Calculations on scheelite-type BaMoO4 (I41/a) with BEEF-vdW, with its ensemble's spread yield an E_f of -2.64 eV atom⁻¹. Measurements on it find a formation enthalpy of -368.5 kcal/mol, or -2.663 eV/atom (298 K).